Simulation summary

With DFT-PBEsol, we obtain for Al3PAs2 (P63mc) an elastic constant C13 of 39.08 GPa, an elastic constant C33 of 155.6 GPa, an elastic constant C44 of 32.44 GPa, a Poisson's ratio (Hill average) of 0.278, a Vickers hardness (empirical estimate) of 6.044 GPa and a longitudinal speed of sound in a polycrystal of 6.299 km/s. Calculations on ScGaAl2N4 (P3m1) with DFT (LDA) yield an elastic constant C13 of 121.2 GPa, an elastic constant C33 of 314.6 GPa, an elastic constant C44 of 60.93 GPa, a Poisson's ratio (Hill average) of 0.312, a longitudinal speed of sound in a polycrystal of 8.518 km/s and a transverse speed of sound in a polycrystal of 4.454 km/s. Calculations on Al2InP2N (I-4m2) with DFT (LDA) yield an elastic constant C13 of 78.18 GPa, an elastic constant C33 of 115.9 GPa, an elastic constant C44 of 54.22 GPa, a Poisson's ratio (Hill average) of 0.297, a Vickers hardness (empirical estimate) of 7.161 GPa and a longitudinal speed of sound in a polycrystal of 6.484 km/s. Calculations on Al2CuZr (P4/mmm) with DFT-HSE06 yield an elastic constant C13 of 71.61 GPa, an elastic constant C33 of 193.2 GPa, an elastic constant C44 of 93.96 GPa, a Poisson's ratio (Hill average) of 0.225, a longitudinal speed of sound in a polycrystal of 6.383 km/s and a transverse speed of sound in a polycrystal of 3.801 km/s.